Calculated properties

At the r2SCAN+rVV10 level, a wurtzite GaN(0001) capacitor with N-terminated MoN(0001) electrodes under short-circuit boundary conditions (film thickness 8 cation planes, NiAs-structured MoN strained in-plane to match the film, atomically sharp interfaces, single-domain state) (remark: the same calculation in HSE06 missed its lab check; an electrode reconstructed; carriers spilled into the film in r2SCAN+rVV10, so barriers and fields reflect a pinned band edge, not the interface; in GaN, electron barriers came out too high and hole barriers too low) shows an n-type SBH (polarization away from the interface) of -0.74 eV, an n-type Schottky barrier with polarisation pointing towards the interface of 1.64 eV, a p-type SBH (polarization away from the interface) of 3.00 eV and a Schottky barrier for holes ΦBp (P toward the contact) of 0.62 eV.
According to HSE06 band edges on the r2SCAN+rVV10 line-up, the short-circuited W(110)/Pca2_1-HfO₂(001)/W(110) heterostructure (6 cation monolayers, bcc tungsten epitaxially strained to the film, atomically sharp interfaces, single domain, P measured from cubic fluorite) (remark: this method missed its lab check; the film is so thin that its interfaces distort its middle) has an n-type SBH (polarization away from the interface) of 2.33 eV, an n-type Schottky barrier with polarisation pointing towards the interface of 2.59 eV, a p-type SBH (polarization away from the interface) of 3.86 eV and a Schottky barrier for holes ΦBp (P toward the contact) of 3.60 eV.
At the TASK on r2SCAN+rVV10 geometries level, (0001)-oriented wurtzite-type Al₀.₆₇Sc₀.₃₃N between Ru(0001) electrodes at zero bias (abrupt-interface single-domain model, film of 8 cation layers, zigzag-chain ordering of the minority cation, hcp Ru coherently strained to the film) (remark: the same calculation in HSE06 missed its lab check) shows an n-type SBH (polarization away from the interface) of 1.85 eV, an n-type Schottky barrier with polarisation pointing towards the interface of 2.14 eV, a p-type SBH (polarization away from the interface) of 2.14 eV and a Schottky barrier for holes ΦBp (P toward the contact) of 1.84 eV.
At the PBEsol on r2SCAN+rVV10 geometries level, the Cr(001)/P4mm-PbTiO₃(001)/Cr(001) junction in short circuit (film: 17 cation layers, termination: TiO₂, electrodes: Cr (bcc) strained to the film, model: abrupt single-domain) (remark: the same calculation in HSE06 missed its lab check; carriers spilled into the film in r2SCAN+rVV10, so barriers and fields reflect a pinned band edge, not the interface) shows an n-type SBH (polarization away from the interface) of 0.16 eV, an n-type Schottky barrier with polarisation pointing towards the interface of -0.29 eV, a p-type SBH (polarization away from the interface) of 1.49 eV and a Schottky barrier for holes ΦBp (P toward the contact) of 1.94 eV.
At the HSE06 band edges on the r2SCAN+rVV10 line-up level, a shorted capacitor of polar (Pca21) Hf0.5Zr0.5O2 (001) between Si-ended CoSi2(001) electrodes (12 cation planes thick, ordered alloy, fluorite-type CoSi2 strained to fit the film, abrupt single-domain model, polarization counted from cubic fluorite) (remark: this method missed its lab check; the electrode is strained by up to 5.1%) shows an n-type SBH (polarization away from the interface) of 1.97 eV, an n-type Schottky barrier with polarisation pointing towards the interface of 1.94 eV, a p-type SBH (polarization away from the interface) of 3.78 eV and a Schottky barrier for holes ΦBp (P toward the contact) of 3.81 eV.
According to RPBE on r2SCAN+rVV10 geometries, a shorted parallel-plate capacitor made of (0001)-oriented WZ Al₀.₆₇Sc₀.₃₃N and (111)-oriented, titanium-terminated TiN electrodes (8 cation planes thick, ordered alloy with zigzag chains of the rarer cation, rock-salt TiN strained to fit the film, abrupt single-domain model, with 1/3 N removed for each outermost cation at its top interface, polarized away from the top interface) (remark: the same calculation in HSE06 missed its lab check; the electrode is strained by up to 5.6%) has an n-type SBH (polarization away from the interface) of 0.36 eV, an n-type Schottky barrier with polarisation pointing towards the interface of 1.65 eV, a p-type SBH (polarization away from the interface) of 2.69 eV and a Schottky barrier for holes ΦBp (P toward the contact) of 1.40 eV.
At the r2SCAN+rVV10 level, a shorted capacitor of tetragonal (P4mm) PbTiO3 (001) between Pt(001) electrodes (17 cation planes thick, ending in TiO2, at -3% biaxial strain, fcc Pt strained to fit the film, abrupt single-domain model) (remark: the same calculation in HSE06 missed its lab check) shows an n-type SBH (polarization away from the interface) of 1.41 eV, an n-type Schottky barrier with polarisation pointing towards the interface of 1.61 eV, a p-type SBH (polarization away from the interface) of 0.70 eV and a Schottky barrier for holes ΦBp (P toward the contact) of 0.50 eV.
According to LDA on r2SCAN+rVV10 geometries, a shorted capacitor of polar (Pca21) Hf0.5Zr0.5O2 (001) between W(110) electrodes (8 cation planes thick, ordered alloy, bcc W strained to fit the film, single domain, polarization counted from cubic fluorite, with Si in place of all the outermost cations at its top interface, polarized away from the top interface) (remark: the same calculation in HSE06 missed its lab check; an interface reacted) has an n-type SBH (polarization away from the interface) of 1.42 eV, an n-type Schottky barrier with polarisation pointing towards the interface of 1.68 eV, a p-type SBH (polarization away from the interface) of 2.64 eV and a Schottky barrier for holes ΦBp (P toward the contact) of 2.39 eV.